Calculated properties

r2SCAN+rVV10 predicts that a chemically disordered alloy of Sn0.762Cr0.238Se2 [P-3m1] has a cell volume per atom of 24.4 Å^3/atom.
r2SCAN+rVV10 gives CuSr2 [Pnma] a cell volume per atom of 37.8 Å^3/atom.
r2SCAN meta-GGA predicts that a chemically disordered alloy of Sr0.476Ba0.524TiO3 [Pm-3m] (remark: The cell didn't keep the structure that is given, since the atoms of one kind of site moved 0.11 Å together, so its values are those of a distorted form) has a cell volume per atom of 12.5 Å^3/atom.
r2SCAN meta-GGA predicts that a chemically disordered alloy of In0.967B0.033N [P6_3mc] has a cell volume per atom of 15.2 Å^3/atom.